First-principles data

LAK gives MgPd2Ga (P4/mmm) (remark: doubtful) a density of states within about 0.4 eV of the Fermi level of 0.344 states/eV per atom.
DFT-HSE06 gives Al substituting for Mg (12-fold site) in Mg8LaZn4 (C2/m) (1 in 16) a density of states within about 0.4 eV of the Fermi level of 0.296 states/eV per atom.
DFT-r2SCAN gives La4PtAu2Pb (No. 8) a density of states within about 0.4 eV of the Fermi level of 0.782 states/eV per atom and an energy of mixing from La4Au3Pb and La4Pt3Pb in the Pmm2 structure of 0.134 meV/atom.
DFT (LDA) predicts that Zn substituting for In (site 5 of 5) in In5AlN4P2 (P3m1) (5% Zn) has a density of states within about 0.4 eV of the Fermi level of 0.100 states/eV per atom.
DFT-r2SCAN predicts that Ge_As in HfZrAs2S2 (No. 5) (1 out of 10) has a density of states within about 0.4 eV of the Fermi level of 0.185 states/eV per atom.
TM gives NaCl-type GaTe a density of states within about 0.4 eV of the Fermi level of 0.393 states/eV per atom.
DFT-PBEsol gives Ir4Co2Ru3 (No. 71) a density of states within about 0.4 eV of the Fermi level of 1.050 states/eV per atom and an energy of mixing from Ir4Co5 and Ir4Ru5 in the I4/mmm structure of 9.770 meV/atom.
MS-B86bl gives TmIr2 (Fd-3m) a density of states within about 0.4 eV of the Fermi level of 2.068 states/eV per atom, a spin polarisation near the Fermi level of -63.94 % and a largest spin moment on one atom of 1.568 μB.